Computed values

With r²SCAN, we obtain for Cd2P3I in C2/c a modulus of rigidity (G) of 28.8 GPa, a Young's modulus of 73.0 GPa, a Poisson's ratio ν of 0.27, a ρ_calc of 5.08 g/cm3, a hydrostatic bulk modulus of 51.4 GPa and an elastic anisotropy index Aᵁ of 0.21.

With r²SCAN+U, we obtain for brownmillerite-type Ca2MnAlO5 a principal component of the electric field gradient at the calcium site of -2.04 ×10²¹ V/m², a quadrupole asymmetry parameter for calcium of 0.97, an absolute value of the nuclear quadrupole coupling constant of calcium of 2.02 MHz, a Ca NQR frequency ν_NQR (highest line) of 0.388 MHz, a principal component of the electric field gradient at the manganese site of 1.34 ×10²¹ V/m² and a quadrupole asymmetry parameter for manganese of 0.09.

Calculations on Lu5Pb3 in P6_3/mcm with r²SCAN yield a mean imaginary dielectric constant ε₂ due to interband transitions at wavelengths of 800 to 2500 nm of 20.

Calculations on CrIr3 in Pmmn with r²SCAN yield a largest spin magnetic moment in an atom-centered sphere of 2.16 μ_B.

With r²SCAN, we obtain for La3PtCu in C2/m a principal component of the electric field gradient at the copper site of 5.01 ×10²¹ V/m², a quadrupole asymmetry parameter for copper of 0.70, an absolute value of the nuclear quadrupole coupling constant of copper of 26.6 MHz and a Cu NQR frequency ν_NQR (highest line) of 14.4 MHz.

Calculations on V4Cr3Rh in P4/mmm with r²SCAN yield a L* of 80, a CIELAB a* of 1, a CIE b* of -4 and a CIELAB chroma C* of 4.

Calculations on InGa7Sn2 in Cmmm with r²SCAN yield a N(EF) with SOC of 0.35 per eV per atom.

Calculations on Li2Cu2NpTe4 in C2/m with r²SCAN+rVV10 yield a resistivity–mean free path product along the worst axis of 135 ×10⁻¹⁶ Ω m² and a current spin polarisation P of 52 %.

Calculations on Rh3PtZn4 in R-3m with r²SCAN yield a formation energy of -0.51 eV per atom.

With r²SCAN+rVV10, we obtain for Ba3NbAs3O in Pnma an average QTAIM atomic volume of Ba of 29.4 Å³, an average QTAIM atomic volume of Nb of 17.0 Å³, an average QTAIM atomic volume of As of 43.7 Å³ and an average QTAIM atomic volume of O of 16.8 Å³.

With r²SCAN, we obtain for Ti8RhBi2 in C2/m a nearest-neighbour Ti–Rh distance of 2.36 Å, a Ti–Ti nearest-neighbor distance of 2.57 Å and a nearest-neighbour Ti–Bi distance of 2.86 Å.

With r²SCAN+rVV10, we obtain for CuSe3I in R-3m an incompressibility of 26 GPa.

With r²SCAN+rVV10, we obtain for SrMgTe2 in R-3m a V/N of 31.2 Å3/atom.

With r²SCAN+rVV10, we obtain for C3H8N10O4 in P-1 an effective mass of holes at an angle of 3° to [110] of 4.3 m0 and an effective mass of holes at an angle of 19° to [1−1−1] of 48 m0.

With r²SCAN, we obtain for MnFeIrSi in F-43m an optical absorption per unit volume of a small spherical particle in water between 400 and 700 nm of 10 μm²/μm³ and an optical absorption per unit volume of a small spherical particle in water between 700 and 1350 nm of 5.3 μm²/μm³.

Calculations on Nd6Si4S17 in P-1 with HSE06 (remark: 4f levels left out) yield a theoretical energy gap of 3.43 eV.

Calculations on LaY6Al2 in C2/m with r²SCAN yield a stiffness coefficient c44 of 41.9 GPa, a stiffness coefficient c55 of 21.4 GPa, a stiffness coefficient c66 of 42.3 GPa, a stiffness coefficient c15 of -7.5 GPa, a stiffness coefficient c25 of 4.7 GPa and a stiffness coefficient c35 of 8.8 GPa.

With r²SCAN, we obtain for ZrPd2Au in I4/mmm a N(EF) with SOC of 0.33 per eV per atom.

Calculations on ZrFeCo in Imma with r²SCAN yield an incompressibility of 146 GPa.

With r²SCAN, we obtain for PtAgAu2 in P4/mmm a resistivity–mean free path product along the worst axis of 11.1 ×10⁻¹⁶ Ω m².

With r²SCAN, we obtain for Y3CuS2 in Immm an average QTAIM atomic volume of Y of 15.9 Å³, an average QTAIM atomic volume of Cu of 29.3 Å³ and an average QTAIM atomic volume of S of 27.1 Å³.

Calculations on Ba3ZrS5 in I4/mcm with HSE06 yield a theoretical energy gap of 2.34 eV.

Calculations on Zr2PdGa3 in P6_3/mmc with r²SCAN yield an interband ε2 at 0.5 eV of 59, an interband ε2 at 0.75 eV of 40, an interband ε2 at 1 eV of 35, an interband ε2 at 1.25 eV of 31, an interband ε2 at 1.5 eV of 22 and an interband ε2 at 2 eV of 18.

With r²SCAN shifted to the HSE06 gap, we obtain for SrZr4N6 in Cmcm a RI (long-wavelength limit) of 2.90, an electronic part of the relative permittivity (εel) of 8.41, an index of refraction n for 589 nm light of 3.21, a birefringence in the long-wavelength limit of 0.213, an optical anisotropy Δn (589 nm) of 0.345 and a photon energy at which the direct absorption coefficient reaches 1 μm⁻¹ of 1.55 eV.